Calculated properties

1. amorphous HfO2 with 6.7 OH per 100 Å² of surface, MoO2Cl2 adsorbed on a full inhibitor layer of ethanol (bound by EtOH + OH* → C2H5O* + H2O; 5.9 per nm²), less one molecule per cell,, lateral cell area: 1.19 nm²: r2SCAN+rVV10 (remark: one patch of a glass that a learned potential made) shortest adsorbate–surface O–Hf distance (O of the adsorbate, Hf of the surface) 2.28 Å, shortest adsorbate–surface Mo–O distance (Mo of the adsorbate, O of the surface) 2.00 Å, precursor Mo height above the top non-hydrogen atom of the undisturbed layer -3.7 Å, net QTAIM (Bader) charge of the adsorbed species -0.30 e
2. clean W(110), reaction C4H11Si* → C4H9* + H2Si* at a full inhibitor layer of butylsilane (bound by SiH3(nBu) → SiC4H11* + ½ H2; 4.7 per nm²), lateral cell area: 1.48 nm²: rev-vdW-DF2//r2SCAN+rVV10 (remark: r2SCAN+rVV10 missed its lab check on layers' densities and losses; the products may lie far above their lowest places) reaction energy excluding product desorption 1.58 eV
3. NH-terminated TiN(111) (a full NH monolayer on the sites of the next N layer), reaction N-H* + MoOCl4 → N-MoOCl3* + HCl, supercell area 0.93 nm², p_gas = 10 Pa: transition-state theory on r2SCAN+rVV10 (remark: this method missed its lab check on sticking probabilities; crowded by its periodic images; its electronic state is in doubt; the adsorbed molecule is an ion; the path was followed in a higher electronic state; the saddle may be that of another motion) Arrhenius activation energy of the surface reaction starting from the adsorbed state at 250 °C 2.28 eV, log10(ν / s⁻¹) of the reaction out of the adsorbed state at 250 °C 14.1, log10 k_fwd (k_fwd in s⁻¹, adsorbed reactant) at 250 °C -7.9
4. rutile SnO2(110) bearing 4.7 on-top (terminal) OH and 4.7 bridging OH per square nanometre, reaction O-H* + MoO2Cl2 → O-MoOCl2(OH)*, lateral cell area: 1.29 nm²: rev-vdW-DF2//r2SCAN+rVV10 (remark: r2SCAN+rVV10 missed its lab check on barriers; a lower path may exist; other bonds change too; sensitive to the slab's thickness) reaction barrier from the adsorbed state 0.42 eV, transition-state energy relative to the separated reactants -0.26 eV
5. amorphous SiO2 with 4.1 OH per nm², reaction O-[C3H9Si]* + Si(NCO)4 → O-Si(NCO)3* + [C3H9Si]NCO at a full inhibitor layer of (dimethylamino)trimethylsilane (bound by SiMe3(NMe2) + H* → SiC3H9* + C2H7N; 2.8 per nm²), less one molecule per cell,, 1.45 nm² cell: rev-vdW-DF2//r2SCAN+rVV10 (remark: not checked against measurements; one patch of a glass that a learned potential made; the slab has a lower form) transition-state energy relative to the separated reactants 1.74 eV, reaction barrier from the adsorbed state 2.48 eV, energy of the adsorbed products relative to the separated reactants -0.27 eV, ΔE_r for non-interacting reactants going to non-interacting products 0.00 eV
6. bare (010) surface plane of NiSi (Pnma indexing, shortest cell edge along b), reaction MoO2Cl2 → MoO2Cl* + Cl*, lateral cell area: 1.13 nm²: optB88-vdW//r2SCAN+rVV10 (remark: not checked against measurements; the slab has a lower form) energy of the adsorbed products relative to the separated reactants -3.24 eV
7. wurtzite CoO(0001) with 5.7 bridging OH per nm² (a model of cobalt's native oxide), carrying the product of Ru(tmm)(CO)3 → C7H5O3Ru* + H* (by C-H scission, and then H2O leaves to the gas, taking the surface's OH with it), H2 adsorbed, lateral cell area: 1.40 nm²: r2SCAN+rVV10 (remark: the precursor's own reaction is doubtful) shortest adsorbate–surface H–Co distance (H of the adsorbate, Co of the surface) 2.89 Å, net QTAIM (Bader) charge of the adsorbed species -0.01 e
8. bare Ru(0001), reaction HfCp(NMe2)3 → C11H22HfN3* + H* (by C-H scission; HfCp(NMe2)3 = (cyclopentadienyl)tris(dimethylamido)hafnium) at a full inhibitor layer of butyl(dimethylamino)dimethylsilane (bound by SiMe2(nBu)(NMe2) → SiC8H20N* + ½ H2; 1.9 per nm²), less one molecule per cell,, 1.57 nm² cell: r2SCAN+rVV10 (remark: not checked against measurements; the inhibitors move aside, over an unknown barrier) energy of the adsorbed products relative to the separated reactants -2.29 eV
9. bare Cu(111), H2 adsorbed on a full inhibitor layer of isopropanol (bound by iPrOH → C3H7O* + ½ H2; 3.4 per nm²), 1.48 nm² cell: r2SCAN+rVV10 shift in the slab cell's dipole moment caused by adsorption (positive end towards vacuum counted as positive) 0.00 e Å, ΔΦ 0.00 eV, zero-point vibrational energy correction to E_ads 0.07 eV, harmonic adsorption entropy at 250 °C and 1 bar -84 J/(mol K)
10. AlN(0001), with NH2 on three in four of the top Al atoms and NH3 on the rest, carrying the product of N-H* + Ru(EtCp)(dmpd) → N-Ru(EtCp)* + Hdmpd, H2 adsorbed, 1.00 nm² cell: optB88-vdW//r2SCAN+rVV10 (remark: not checked against measurements; the polar slab has an unscreened field; the precursor's own reaction is doubtful) molecular adsorption energy (negative if bound) -0.17 eV
11. hydroxylated w-ZnO(0001) with 5.6 bridging OH nm⁻², reaction C3H9OSi* + H* → C3H10OSi at a full inhibitor layer of (dimethylamino)trimethylsilane (bound by SiMe3(NMe2) + H* → SiC3H9* + C2H7N; 2.8 per nm²), lateral cell area: 1.44 nm²: r2SCAN+rVV10 (remark: this method missed its lab check on layers' densities and losses; the polar slab has an unscreened field; the saddle may be that of another motion) barrier height 1.57 eV
12. a-Si3N4 with 4.3 NH2/nm² and 4.3 NH/nm², (1,3-cyclohexadiene)(methylcyclopentadienyl)iridium adsorbed, supercell area 1.16 nm², p_gas = 10 Pa: transition-state theory on optB88-vdW//r2SCAN+rVV10 (remark: not checked against measurements; one patch of a glass that a learned potential made; the slab has a lower form) base-10 logarithm of the equilibrium fractional coverage of the intact adsorbate at 250 °C, without reactions -4.7
13. clean Rh(111), reaction Ru(EtCp)2 → C14H17Ru* + H* (by C-H scission; Ru(EtCp)2 = bis(ethylcyclopentadienyl)ruthenium) at a full inhibitor layer of (dimethylamino)trimethylsilane (bound by SiMe3(NMe2) → SiC5H14N* + ½ H2; 2.0 per nm²), lateral cell area: 0.99 nm²: r2SCAN+rVV10 (remark: r2SCAN+rVV10's magnetism here may be an artefact) Bader atomic charge of the Rh atom taking part in the reaction, at the transition state 0.05 e, Bader atomic charge of the C atom taking part in the reaction, at the transition state -0.13 e, Bader atomic charge of the H atom taking part in the reaction, at the transition state 0.01 e
14. amorphous Al2O3 with 7.2 OH per 100 Å² of surface, MoCl5 adsorbed on a full inhibitor layer of (dimethylamino)dimethyl(3,3,3-trifluoropropyl)silane (bound by SiMe2(C2H4CF3)(NMe2) + H* → SiC5H10F3* + C2H7N; 1.8 per nm²), supercell area 1.11 nm², p_gas = 10 Pa: transition-state theory on rev-vdW-DF2//r2SCAN+rVV10 (remark: not checked against measurements; one patch of a glass that a learned potential made; the slab has a lower form; with estimated vibrations) base-10 logarithm of the equilibrium fractional coverage of the intact adsorbate at 400 °C, without reactions -11.6
15. Ge(100)-(2×1):H with one H per dimer atom, reaction Ge-H* + MoO2Cl2 → Ge-(MoO2Cl2·H)*, supercell area 1.28 nm², p_gas = 10 Pa: transition-state theory on HSE06-D3(BJ)//r2SCAN+rVV10 (remark: r2SCAN+rVV10 missed its lab check on sticking probabilities; with estimated vibrations) log10 k_fwd (k_fwd in s⁻¹, adsorbed reactant) at 250 °C 4.8
16. hydroxylated ZrO2(-111) in the monoclinic phase, with 4.5 bridging OH/nm², tetrakis(dimethylamido)zirconium adsorbed on a full inhibitor layer of butanethiol (bound by BuSH + OH* → C4H9S* + H2O; 3.0 per nm²), less one molecule per cell,, supercell area 1.33 nm², p_gas = 10 Pa: transition-state theory on r2SCAN+rVV10 (remark: not checked against measurements; it binds more strongly between the inhibitors; with estimated vibrations) base-10 logarithm of the equilibrium fractional coverage of the intact adsorbate at 250 °C, without reactions -7.0